First-principles data

gaseous InMe2(OPh), name: dimethyl(phenoxo)indium / B2GP-PLYP-D3(BJ)//ωB97X-D3(BJ) (remark: not checked against measurements) / vertical ionization energy: 7.73 eV / adiabatic ionization energy: 7.25 eV / adiabatic electron affinity: 0.89 eV / anion vertical detachment energy: 1.84 eV
gaseous MnO3Cl, name: chlorotrioxomanganese / r2SCAN-D4//ωB97X-D3(BJ) (remark: not checked against measurements; the double hybrid and the other functionals disagree) / vertical ionization energy: 11.94 eV / adiabatic ionization energy (the cation is rearranged): 11.53 eV / vertical electron affinity: 3.06 eV / adiabatic electron affinity: 3.47 eV
gaseous AlMe2(OH), name: hydroxodimethylaluminium / PBE0-D3(BJ)//ωB97X-D3(BJ) (remark: not checked against measurements) / vertical ionization energy: 9.70 eV / adiabatic ionization energy: 9.03 eV
gaseous AlMe2(NCO), name: (isocyanato)dimethylaluminium / PBE0-D3(BJ)//ωB97X-D3(BJ) (remark: not checked against measurements) / vertical ionization energy: 9.65 eV / adiabatic ionization energy: 9.29 eV / adiabatic electron affinity: 0.48 eV / anion vertical detachment energy: 1.40 eV